A gain peak (mostly the O-H stretch of hydrogen-bonded OH bonded to Si; the higher in wavenumber of 2 such) in the infrared difference spectrum (after less before, reacting groups only, field normal to the surface, 20 cm-1 line width) of the step O-SiMe3* + SiH2(NEt2)2 → O-SiH2(NEt2)* + SiMe3(NEt2) (earlier: SiMe3(NMe2) binds at O-H and loses NMe2 as HNMe2) on (101) surface of α-cristobalite SiO2 with 4.9 Q³ silanols/nm² (lateral cell size 1.6 nm²) was studied in r2SCAN+rVV10 (remark: such values missed their lab check in r2SCAN+rVV10; the product may have lower forms), where its harmonic wavenumber equals 3560 cm⁻¹.